Computed values

Q: What does DD-PBE0 on HSE06 geometries give for substitutional Al on the Si site complexed with substitutional Al on the Si site in β-silicon nitride (charge -1, spin 1/2, about Cs symmetry, nucleus: Si with 4 N at 1.69 to 1.75 Å, 4.32 Å from the atom with the most spin, mean of 2 alike) (remark: the isotropic part lacks core polarization)?
A: The isotropic ²⁹Si hyperfine parameter A_iso is 0.92 MHz and the anisotropic ²⁹Si hyperfine constant b (A∥ = a + 2b) is -0.16 MHz.

Task: estimate the r²SCAN on HSE06 geometries result for O on C's site next to Sc on Si's site in 4H-SiC in P63mc (4H polytype, charge 0, spin 1/2, on the hexagonal site of C and the quasi-cubic site of Si, about C1 symmetry, nucleus: Sc with 1 O at 2.05 Å and 3 C at 2.11 to 2.15 Å, part of the defect, 3.05 Å from the atom with the most spin) (remark: transition-metal guests' couplings missed their lab check).
Answer: ⁴⁵Sc isotropic hfc constant 35.3 MHz and axial ⁴⁵Sc HFC parameter b (A_∥ = A_iso + 2b) 13.5 MHz